PBEsol gives Co substituting for Au in L12 AuCu3 (space group Pm-3m) (1 in 8) (remark: doubtful) a net spin moment of the cell of 1.1 μB.

PBEsol gives a neutral Ga-on-As antisite in Ga2PAs (space group P-4m2) (32-atom cell) (remark: doubtful) a net spin moment of the cell of 0.122 μB and a largest spin moment on one atom of 0.018 μB.

PBEsol gives Cu substituting for Pb in BaPbHf2O6 (space group Amm2) (1 in 4) a net spin moment of the cell of 1 μB and a largest spin moment on one atom of 0.555 μB.

HSE06 gives Sb_Se (next to 1 Li and 3 Zn) in LiTlZnSe2 (space group #156) (site fraction 1/12) (remark: doubtful) a net spin moment of the cell of 0.500 μB and a largest spin moment on one atom of 0.172 μB.

HSE06 gives Ga_Mg in BaMg2FeH8 (space group #164) (site fraction 1/6) (remark: doubtful) a net spin moment of the cell of 0.000 μB and a largest spin moment on one atom of 0.000 μB.

PBEsol predicts that Ti_Cu in CuAlTe2 (space group #122) (site fraction 1/8) has a net spin moment of the cell of 2.924 μB and a largest spin moment on one atom of 1.579 μB.

r²SCAN gives a neutral Sc vacancy (18-fold site) in Sc2Co12P7 (space group P-6) (42-atom cell) a net spin moment of the cell of 10.12 μB and a largest spin moment on one atom of 1.057 μB.

DSH gives Sc_V in CaV2O5 (space group #59) (site fraction 1/8) a net spin moment of the cell of 0.000 μB and a largest spin moment on one atom of 0.824 μB.

PBEsol predicts that Mg substituting for Mn in MnCu2In (space group Fm-3m) (1 in 8) (remark: doubtful) has a net spin moment of the cell of 25.25 μB.

r²SCAN predicts that Ru_Ta in BaTa2O6 (space group #162) (dopant: Ru, 16.7%) has a net spin moment of the cell of 3.001 μB and a largest spin moment on one atom of 2.111 μB.

rVV10 gives In_Se in plumboselite (Pb3SeO5) (space group #36) (site fraction 1/4) a net spin moment of the cell of 1 μB and a largest spin moment on one atom of 0.260 μB.

r²SCAN predicts that Er substituting for Zr in ZrGeO4 (space group I41/a) (1 in 4) has a net spin moment of the cell of 4 μB and a largest spin moment on one atom of 3.252 μB.

PBEsol predicts that a neutral Na vacancy (site 2 of 2) in KNa2ScBr6 (space group R3) (40-atom cell) has a net spin moment of the cell of 1 μB and a largest spin moment on one atom of 0.096 μB.

rSCAN predicts that Re_Ge in beta-Ge3N4 (space group #176) (site fraction 1/18) has a net spin moment of the cell of 1 μB and a largest spin moment on one atom of 0.732 μB.

r²SCAN predicts that Ga_Zn in La2ZnPtO6 (space group #12) (site fraction 1/4) (remark: doubtful: the moment doesn't fit the electron count, so bands are partly filled on this k-mesh) has a net spin moment of the cell of 0.849 μB and a largest spin moment on one atom of 0.231 μB.

r²SCAN gives Rb_Ba in Ba3W2O9 (space group #167) (site fraction 1/6) a net spin moment of the cell of 1 μB and a largest spin moment on one atom of 0.670 μB.